DFT results

CdSc2O4 (I-4) by r2SCAN meta-GGA → average electron effective mass 0.60 mₑ
MgSiO3 (R3c), +2.4% biaxial strain in the (0001) plane, other dimensions held by RPBE → average electron effective mass 0.42 mₑ
Mg3HgF8 (Pmmm) by GGA-PBE → average electron effective mass 0.72 mₑ
aluminum orthoniobate (Imm2) by GGA-PBEsol (remark: doubtful) → average electron effective mass 1.45 mₑ
Al2Bi5LaO12 (Cm) by r2SCAN meta-GGA → average electron effective mass 0.61 mₑ
Al2GaP3 (I-4m2) by GGA-PBE (remark: doubtful) → average electron effective mass 0.35 mₑ
SnZnO2 (I4mm) by LAK → average electron effective mass 0.24 mₑ
Ge2CO6 (C2) by GGA-PBEsol → average electron effective mass 0.52 mₑ
zirconium titanate (P21/m), at 9 GPa by r2SCAN meta-GGA → average electron effective mass 1.76 mₑ
Rb3Cl2Br (P-6m2) by PBE+D3(BJ) → average electron effective mass 0.41 mₑ
BaSrHf2O6 (P4/mmm), +1.5% shear strain between [110] and [001] by GLLB-SC (remark: doubtful: the result may have an error that comes from the set-up or the analysis) → average electron effective mass 0.57 mₑ
BST 50/50 (Amm2) by mBJ → average electron effective mass 0.99 mₑ
Mo2W2S5Se3, two-dimensional structure, +3.6% uniaxial strain in its plane, at right angles to a shortest lattice vector by optB88-vdW → average electron effective mass 0.42 mₑ
TiZr2GeO8 (Cm), +2% biaxial strain in the (100) plane by TPSS → average electron effective mass 1.33 mₑ
InGaO3 (R32), +1.5% uniaxial strain along [0001] by r2SCAN meta-GGA → average electron effective mass 0.21 mₑ
Pb3HfF10 (Pmmm) by GLLB-SC → average electron effective mass 0.55 mₑ
ZnCdS2 (P-4m2), at 3 GPa by GGA-PBEsol → average electron effective mass 0.15 mₑ
MnHgS2 (Cm) by AM05 → average electron effective mass 0.18 mₑ
SbNb2PO10 (Pm) by GGA-PBE → average electron effective mass 0.79 mₑ
6H-carborundum, +2% biaxial strain in the (10-10) plane, other dimensions held by GGA-PBE → average electron effective mass 0.51 mₑ; vs measured: unstrained SiC (6H, P63mc): electron mass 0.69 m_e
ZrSi2C3 (P3m1) by r2SCAN meta-GGA → average electron effective mass 0.47 mₑ
Ge2HfSnO6 (P4/mmm) by GGA-PBEsol (remark: doubtful) → average electron effective mass 0.28 mₑ
zinc-blende titanium(IV) carbide by WC → average electron effective mass 0.50 mₑ
In2Cd2O5 (P63/mmc), on the lattice of Zn2In2O5 by GGA-PBE → average electron effective mass 0.12 mₑ